Computed values

Within rSCAN, Hg incorporated on the In sublattice in AlInBAs3 (space group P3m1) (1 out of 4) is found to have a density of states within about 0.4 eV of the Fermi level of 0.103 states/eV per atom. Within DFT-PBE, Pb3SeTe2(10-10) (space group P-3m1) (7.9 Å slab) is found to have an electron affinity of 4.05 eV. The (11-20) surface of SnGe2Se2Te (space group P3m1) (4.1 Å film) was studied in DFT-PBE, where its computed smallest direct gap equals 1.182 eV. Within DFT-PBEsol, GaAlBiAs (space group I212121) is found to have a computed band gap of 0.00 eV. Within HSE06@PBE, lead sulphite(010) (space group P2_1/m) (8.1 Å slab) is found to have a computed smallest direct gap of 3.698 eV. AuTh (space group Cmcm) (ε_biaxial = +1.5%, strain plane (001)) was studied in optB88-vdW, where its density of states within about 0.4 eV of the Fermi level equals 1.006 states/eV per atom. Within DFT-PBEsol, Zr2N(100) (space group P4_2/mnm) (5.4 Å slab) is found to have a mean distance to the nearest neighbour of 2.184 Å, a distance between the film's outermost nuclei of 4.106 Å and a shortest distance between two atoms of 2.123 Å. ordered Hf0.5Ti0.5O2(001) (space group P2_1) (15.1 Å slab) was studied in DFT-PBE, where its computed band gap equals 2.59 eV. As measured, Hf0.5Ti0.5O2 (orthorhombic, Pbcn) has an optical gap of 3.42 eV (film, annealed, indirect allowed transition, XPS Hf:Ti 0.38:0.62, optical absorption). Within DFT-PBEsol, hexagonal-diamond germanium(10-10) (space group P6_3/mmc) (H-terminated 13.9 Å slab) is found to have an ionization energy of 4.19 eV. zinc-blende copper monoiodide was studied in DFT-PBEsol, where its lattice constant a equals 5.935 Å. As measured, CuI (F-43m) has a = 6.055 Å (zinc blende). An isolated sheet of ordered InTe0.5Se0.5 (space group P3m1) (2-layer) was studied in DFT (LDA), where its computed band gap equals 0.70 eV. Within DFT-PBEsol, HfGe3O8 (space group P2/m) is found to have a formation energy of -2.21 eV/atom. Within DFT-PBE, Sn4Ge3C (space group P-43m) is found to have a formation energy of 0.35 eV/atom. Pb incorporated on the In sublattice in AlInS3 (space group R3c) (1 out of 6) was studied in LAK, where its computed widest gap near the Fermi level equals 1.458 eV and its computed gap between filled and empty levels equals 0.000 eV. Within DFT-PBEsol, the (10-11) surface of SiSn (space group R-3m) (10.7 Å film, hydrogen-capped) (remark: doubtful) is found to have a density of states within about 0.2 eV of the Fermi level of 0.048 states/eV per atom. ordered Ga0.25Al0.75Sb0.5As0.5 (space group Pm) was studied in WC (remark: doubtful: it includes the strain energy of another functional's geometry), where its formation energy equals -0.25 eV/atom. Al3InSb4 (space group P-43m) was studied in MS2, where its formation energy equals -0.18 eV/atom. Within DFT-PBEsol, cubic aluminium antimonide(110) (10.9 Å slab) is found to have an electron affinity of 4.43 eV. In the lab, it shows an electron affinity of 3.65 eV (single crystal, (110) face, photoelectric threshold minus gap). An isolated sheet of Ge4H (F substituted for the outermost H atoms) was studied in DFT-HSE06, where its electron affinity equals 6.62 eV. Within WC, the (11-20) surface of TlAlPAs (space group P3m1) (12.3 Å film) is found to have an electron affinity of 4.24 eV. A neutral P-on-Sb antisite defect in Al4N2SbP (space group Pm) (32 atoms per supercell) was studied in DFT-PBEsol, where its density of states within about 0.4 eV of the Fermi level equals 0.117 states/eV per atom. Within DFT (LDA), a neutral N vacancy (site 2 of 2) in β-trisilicon tetranitride (space group P6_3/m) (nitrogen-rich, 28 atoms/cell) (remark: doubtful: it includes the strain energy of another functional's geometry) is found to have a formation energy of 6.34 eV. Within PBE+D3, Si incorporated on the In sublattice in a sheet of indium(II) selenide (1 out of 18) (remark: doubtful) is found to have a work function of 4.05 eV. A neutral Sc vacancy in ordered Sc0.5Ga0.5N (space group R-3m) (28 atoms per supercell) was studied in DFT-PBE, where its mean outward shift of the defect site's first shell of neighbours equals 0.118 Å and its largest shift of a host atom equals 0.119 Å. Within DFT-HSE06, neutral O in an interstitial position in ordered MoSe0.5Te1.5 (space group P-3m1) (36 atoms per supercell) is found to have a computed widest gap near the Fermi level of 0.571 eV and a computed gap between filled and empty levels of 0.571 eV. Within DFT-PBEsol, zinc-blende gallium monophosphide(110) (13.5 Å slab) is found to have a mean distance to the nearest neighbour of 2.339 Å, a distance between the film's outermost nuclei of 11.95 Å and a shortest distance between two atoms of 2.318 Å. ordered K2Se0.5Te0.5 (space group R-3m) was studied in DFT-PBEsol, where its volume equals 40.0 Å³/atom. Within optB88-vdW, In incorporated on the Sn sublattice in SnTiS2Se2 (space group P3m1) (1 out of 4) (remark: doubtful: it includes the strain energy of another functional's geometry) is found to have a substitution energy of 0.02 eV. ordered Hf0.5Zr0.5MoC2 (space group C2/m) was studied in DFT-PBE, where its density of states within about 0.2 eV of the Fermi level equals 0.320 states/eV per atom. Within PBE+D4, C incorporated on the P sublattice in indium monophosphide (space group I-4m2) ((001)-oriented, in-plane biaxial strain of -1.5%, 1 of 16 sites doped) (remark: doubtful: it includes the strain energy of another functional's geometry) is found to have a substitution energy of 3.13 eV. ordered Mg0.5Zn0.5O(001) (space group I4_1/amd) (8.5 Å slab) was studied in DFT-PBEsol, where its electron affinity equals 3.19 eV. Ni2HfSi2(100) (space group I4/mmm) (5.6 Å slab) was studied in DFT-PBEsol, where its surface energy equals 2.49 J/m2.